B2GP-PLYP-D3(BJ)//ωB97X-D3(BJ) gives gaseous MoCl(CO)5 (name: pentacarbonylchloromolybdenum) (remark: not checked against measurements) a vertical ionization energy of 8.29 eV, an adiabatic ionization energy of 7.99 eV, a vertical electron affinity of 3.34 eV, an adiabatic electron affinity of 3.67 eV and an anion vertical detachment energy of 3.94 eV.

DFT (r2SCAN) predicts that the (301)[010] symmetric tilt grain boundary in θ-CuAl2 has a radius of the largest interstitial hole, to the nearest nucleus of 2.00 Å.

DD-RSH-CAM gives tungsten on the hafnium site in ordered Hf₀.₅Zr₀.₅O₂ in P1̄ (chemically ordered alloy) a distance from the W atom to its nearest neighbour, O (charge -1) of 2.04 Å, a displacement of the W atom from the lattice site (charge -1) of 0.10 Å, a distance from the W atom to its nearest neighbour, O (charge -2) of 2.12 Å and a displacement of the W atom from the lattice site (charge -2) of 0.17 Å.

transition-state theory on rev-vdW-DF2//r2SCAN+rVV10 gives bis(cyclopentadienyl)dihydridomolybdenum adsorbed on a full inhibitor layer of aniline (bound by aniline → C6H6N* + ½ H2; 2.0 per nm²) on bare W(110) (1.48 nm² cell, gas at 10 Pa) (remark: not checked against measurements; with estimated vibrations) a log10 of the equilibrium fractional coverage by the intact molecule, ignoring reactions (250 °C) of -1.9.

transition-state theory with Eckart tunneling on r2SCAN-D4//ωB97X-D3(BJ) predicts that WOCl₄ + N₂H₄ → WO(NH₂NH)Cl₃ + HCl (gas-phase protonolysis) (remark: the same calculation in ωB97M-V missed its lab check on rates; overstated, as the saddle lies below the reactants) has a log10 of the rate constant in cm³ molecule⁻¹ s⁻¹ (100 °C, high-pressure limit) of -12.8, a log10 of the rate constant in cm³ molecule⁻¹ s⁻¹ (200 °C, high-pressure limit) of -13.2, a log10 of the rate constant in cm³ molecule⁻¹ s⁻¹ (300 °C, high-pressure limit) of -13.4 and a log10 of the rate constant in cm³ molecule⁻¹ s⁻¹ (400 °C, high-pressure limit) of -13.5.

PBE0-D3(BJ) gives gaseous AlBr3(thf) (thf: tetrahydrofuran) a shortest Al-Br distance (centre to ligand) of 2.267 Å, a longest Al-Br distance (centre to ligand) of 2.282 Å, a Al-O distance (centre to ligand) of 1.889 Å, an intrinsic atomic orbital charge on the central Al of 0.82 e and a Bader charge on the central Al of 2.39 e.

rev-vdW-DF2 gives AlH₃(ads) → AlH₂(ads) + H(ads) on RhAl(110) with mixed Al/Rh termination (remark: this method missed its lab check) an activation barrier from the adsorbed reactant of 0.03 eV and an energy of the transition state relative to the gas-phase reactant of -3.22 eV.

harmonic transition-state theory on optB88-vdW//rev-vdW-DF2 gives the reaction Al(CH3)ClI* → AlClI* + CH3* on Al/Sc-terminated Al3Sc(111) (remark: the same calculation in rev-vdW-DF2 missed its lab check on barriers) a log10 of the forward rate constant in s⁻¹ (200 °C) of 1.4, a log10 of the forward rate constant in s⁻¹ (300 °C) of 3.3, a log10 of the forward rate constant in s⁻¹ (400 °C) of 4.6, a log10 of the backward rate constant in s⁻¹ (300 °C, per site at unit coverages) of 7.8 and a log10 of the reaction probability per collision from the gas (300 °C) of 0.0.

rev-vdW-DF2 gives the reaction Pt(CH3)2(cod)* → Pt(CH3)2* + cod* on Si-terminated PtSi(011) (axes b < a < c) (cod: 1,5-cyclooctadiene) (remark: it probably has a faster way to split; DFT didn't follow the whole path; the saddle is mainly another motion than the bond's breaking) a Pt-C distance in the transition state (breaking bond) of 2.30 Å, a magnitude of the transition state's imaginary frequency (rigid slab) of 56 cm-1, a net Bader charge on the adsorbate in the transition state of -0.45 e and a zero-point correction to the forward barrier of -0.04 eV.

DFT-LDA gives polar Pca2₁ Hf₀.₅Zr₀.₅O₂ with cation-site fractions of 3.12% Mg and 3.12% W (σ = 0, single SQS configuration, Hf₁₅Zr₁₅MgWO₆₄) a mean static permittivity (at fixed strain) of 23.3, a static permittivity along the long axis a (at fixed strain) of 20.7, a static permittivity along b (at fixed strain) of 25.4 and a static permittivity along the polar axis c (at fixed strain) of 23.9.

optB88-vdW//r2SCAN+rVV10 gives bis(acetylacetonato)dicarbonylruthenium adsorbed on AlN(0001), with NH2 on three in four of the top Al atoms and NH3 on the rest (1.00 nm² cell) (remark: not checked against measurements; crowded by its periodic images; the polar slab has an unscreened field) a molecular adsorption energy (negative if bound) of -0.95 eV.

HSE06 on r2SCAN+rVV10 geometries predicts that wurtzite-structure Al₀.₈₃Sc₀.₁₇N with 16.7% of its cation sites occupied by Lu (stress-free, one Al₃₂Sc₈Lu₈N₄₈ SQS, most favourable unconstrained ferroelectric reversal path identified in a cell of 48 f.u.) has a calculated band gap (at the transition state) of 3.90 eV.

transition-state theory on rev-vdW-DF2//r2SCAN+rVV10 (no better than guessing on published processes) predicts that the initial uptake of bis(ethylcyclopentadienyl)ruthenium after the inhibitor diethyl disulfide (100 Pa; a full layer wherever it stays) on clean Ru(0001) vs. a-Si₃N₄ bearing 4.3 NH₂/nm² and 4.3 NH/nm² (precursor supplied at 10 Pa) (remark: this method missed its lab check on sticking probabilities; first steps on ideal surfaces, not a film's selectivity; one patch of a glass that a learned potential made; the slab has a lower form; this approach missed its lab check on selectivity; uptake on Ru(0001) is rough; uptake on Si3N4 is rough) has a log10 of the uptake rate on Ru(0001) over that on Si3N4 (150 °C) of 16.1, a log10 of the uptake rate on Ru(0001) over that on Si3N4 (250 °C) of 13.0 and a log10 of the uptake rate on Ru(0001) over that on Si3N4 (350 °C) of 10.9.

hybrid DFT (HSE06) gives a peroxo species hosting self-trapped holes (charge state +2) in amorphous InGaZnO₄ from a 270 K/ps quench (on atoms within a few Å of an O site at the top of the valence band, originally bonded to Ga at 1.86 Å, Zn at 1.93 Å, In at 2.09 Å, Fermi level at the conduction band minimum, against the perfect film) (remark: a learned potential made the glass; not checked against measurements, and a related check on crystals missed; one site in one model) a formation energy (charge +2) of 3.65 eV.

DFT (r2SCAN) gives an O atom (bonded to 4 In; 3.45 Å from the defect) at an O vacancy (charge 0; the missing O was bonded to 2 In and 2 Ga; nearest metals Ga at 1.8 Å, In at 1.9 Å, Ga at 2.2 Å, In at 2.7 Å and Ga at 3.3 Å) in amorphous indium gallium oxide with an atomic In:Ga ratio of 3:1 (remark: such values missed their lab check; a learned potential made the glass; it may ionize in a larger cell) a quadrupole coupling C_Q of ¹⁷O of -1.96 MHz and a field-gradient asymmetry η of 0.56.

transition-state theory on rev-vdW-DF2//r2SCAN+rVV10 gives the reaction Mo(C6H6)2 → C12H11Mo* + H* (by C-H scission) at a full inhibitor layer of (dimethylamino)trimethylsilane (bound by SiMe3(NMe2) → SiC5H14N* + ½ H2; 2.0 per nm²) on bare Mo(110) surface (1.54 nm² periodic slab, gas held at 10 Pa) (remark: not checked against measurements; an unconfirmed saddle; the inhibitors move aside, over an unknown barrier; with estimated vibrations) a Arrhenius activation energy of the reaction from the adsorbed state (250 °C) of 0.83 eV, a log10 of the rate constant of the reaction from the adsorbed state in s⁻¹ (250 °C) of 3.7 and a log10 of the reverse rate constant in s⁻¹ (250 °C) of 2.5.